Simulation summary

[PET-OMat-S (machine-learned potential)] Zr4SiC2P in P-6m2, No. 187: elastic modulus C44 = 118.9 GPa, Voigt-Reuss-Hill Poisson ratio ν_VRH = 0.248, speed of sound (longitudinal, polycrystalline) = 6.972 km/s, aggregate shear-wave velocity VS = 4.037 km/s, elastic Debye temperature θD = 528.9 K